Simulation summary

Crystal & Space group & Method & Remark & Result \\
\hline
LaScAl$_2$ & Fm$\bar{3}$m & DFT (PBEsol) & - & single-crystal elastic constant C44 74.09 GPa; intraband plasma frequency ω$_p$ (isotropic average) 3.517 eV; direction-averaged resistivity scaling figure of merit (ρ$_{0λ}$) 22.07 10⁻¹⁶ Ω m²; polycrystalline Poisson's ratio ν (Hill average) 0.236; polycrystalline longitudinal sound velocity 5.208 km s⁻¹; speed of sound (shear waves, polycrystal) 3.061 km s⁻¹ \\
SrMgSb & I4/mmm & DFT (PBEsol) & - & single-crystal elastic constant C44 22.95 GPa; polycrystalline Poisson's ratio ν (Hill average) 0.222; polycrystalline longitudinal sound velocity 4.184 km s⁻¹; speed of sound (shear waves, polycrystal) 2.502 km s⁻¹; Debye temperature Θ$_D$ from the average sound velocity 269.0 K \\
Ba$_2$Pd & I4/mmm & DFT (PBEsol) & - & single-crystal elastic constant C44 5.56 GPa; polycrystalline Poisson's ratio ν (Hill average) 0.325; polycrystalline longitudinal sound velocity 2.321 km s⁻¹; speed of sound (shear waves, polycrystal) 1.181 km s⁻¹; Debye temperature Θ$_D$ from the average sound velocity 118.0 K \\
Mn$_2$OsSi & F$\bar{4}$3m & HISS & not the ground state & single-crystal elastic constant C44 121.4 GPa; largest local magnetic moment (spin contribution) 4.236 μ_B; polycrystalline Poisson's ratio ν (Hill average) 0.334; polycrystalline longitudinal sound velocity 5.350 km s⁻¹; speed of sound (shear waves, polycrystal) 2.673 km s⁻¹; Debye temperature Θ$_D$ from the average sound velocity 373.0 K \\
Rb2CaCdAs2 & P-4m2 & PET-MAD-S 1.6 (machine-learned potential) & - & single-crystal elastic constant C44 11.53 GPa; polycrystalline Poisson's ratio ν (Hill average) 0.246; polycrystalline longitudinal sound velocity 3.349 km s⁻¹; speed of sound (shear waves, polycrystal) 1.944 km s⁻¹; Debye temperature Θ$_D$ from the average sound velocity 203.0 K \\
YSc$_2$InN$_4$ & P4/mmm & MACE-MPA-0 (machine-learned potential) & - & single-crystal elastic constant C44 142.0 GPa; polycrystalline Poisson's ratio ν (Hill average) 0.199; polycrystalline longitudinal sound velocity 7.930 km s⁻¹; speed of sound (shear waves, polycrystal) 4.860 km s⁻¹; Debye temperature Θ$_D$ from the average sound velocity 684.1 K \\
HfCo$_2$Ag & P4/mmm & PET-OMat-S (machine-learned potential) & - & single-crystal elastic constant C44 104.4 GPa; polycrystalline Poisson's ratio ν (Hill average) 0.291; polycrystalline longitudinal sound velocity 4.726 km s⁻¹; speed of sound (shear waves, polycrystal) 2.564 km s⁻¹; Debye temperature Θ$_D$ from the average sound velocity 350.5 K \\
Ta$_4$Mo$_3$ & P6/mmm & SevenNet-l3i5 (machine-learned potential) & - & single-crystal elastic constant C44 36.87 GPa; polycrystalline Poisson's ratio ν (Hill average) 0.411; polycrystalline longitudinal sound velocity 4.602 km s⁻¹; speed of sound (shear waves, polycrystal) 1.787 km s⁻¹; Debye temperature Θ$_D$ from the average sound velocity 231.6 K \\
In$_2$Ga$_5$P$_3$Sb$_4$ & R3m & PET-OMat-S (machine-learned potential) & - & single-crystal elastic constant C44 26.66 GPa; polycrystalline Poisson's ratio ν (Hill average) 0.253; Vickers hardness predicted by an empirical model 4.532 GPa; polycrystalline longitudinal sound velocity 4.272 km s⁻¹; speed of sound (shear waves, polycrystal) 2.455 km s⁻¹; Debye temperature Θ$_D$ from the average sound velocity 268.7 K \\
Ba$_3$SeO$_6$ & R$\bar{3}$ & DFT (PBEsol) & - & single-crystal elastic constant C44 41.41 GPa; polycrystalline Poisson's ratio ν (Hill average) 0.390; polycrystalline longitudinal sound velocity 4.714 km s⁻¹; speed of sound (shear waves, polycrystal) 2.005 km s⁻¹; Debye temperature Θ$_D$ from the average sound velocity 270.4 K \\
Hg4CdS5 & R3m & DFT (PBEsol) & - & single-crystal elastic constant C44 13.85 GPa; polycrystalline Poisson's ratio ν (Hill average) 0.378; polycrystalline longitudinal sound velocity 3.403 km s⁻¹; speed of sound (shear waves, polycrystal) 1.506 km s⁻¹; Debye temperature Θ$_D$ from the average sound velocity 172.5 K \\
FeCu$_4$In & F$\bar{4}$3m & r2SCAN meta-GGA & not the ground state & single-crystal elastic constant C44 49.89 GPa; largest local magnetic moment (spin contribution) 3.289 μ_B; polycrystalline Poisson's ratio ν (Hill average) 0.346; polycrystalline longitudinal sound velocity 4.686 km s⁻¹; speed of sound (shear waves, polycrystal) 2.274 km s⁻¹; Debye temperature Θ$_D$ from the average sound velocity 319.7 K \\
Mg$_2$GeS$_4$ & I$\bar{4}$2m & MACE-MPA-0 (machine-learned potential) & - & single-crystal elastic constant C44 22.14 GPa; polycrystalline Poisson's ratio ν (Hill average) 0.333; polycrystalline longitudinal sound velocity 4.695 km s⁻¹; speed of sound (shear waves, polycrystal) 2.348 km s⁻¹; Debye temperature Θ$_D$ from the average sound velocity 269.8 K \\
Hg$_2$SSe & I$\bar{4}$2d & DFT-LDA & - & single-crystal elastic constant C44 23.87 GPa; polycrystalline Poisson's ratio ν (Hill average) 0.386; polycrystalline longitudinal sound velocity 3.194 km s⁻¹; speed of sound (shear waves, polycrystal) 1.378 km s⁻¹; Debye temperature Θ$_D$ from the average sound velocity 155.9 K \\
Lu$_2$Ni$_2$Te & P$\bar{6}$m2 & PET-OMat-S (machine-learned potential) & - & single-crystal elastic constant C44 36.28 GPa; polycrystalline Poisson's ratio ν (Hill average) 0.348; polycrystalline longitudinal sound velocity 3.633 km s⁻¹; speed of sound (shear waves, polycrystal) 1.755 km s⁻¹; Debye temperature Θ$_D$ from the average sound velocity 212.2 K \\
NaMg$_2$AlS$_4$ & I$\bar{4}$2m & PET-OMat-S (machine-learned potential) & - & single-crystal elastic constant C44 27.28 GPa; polycrystalline Poisson's ratio ν (Hill average) 0.345; polycrystalline longitudinal sound velocity 5.880 km s⁻¹; speed of sound (shear waves, polycrystal) 2.861 km s⁻¹; Debye temperature Θ$_D$ from the average sound velocity 335.5 K \\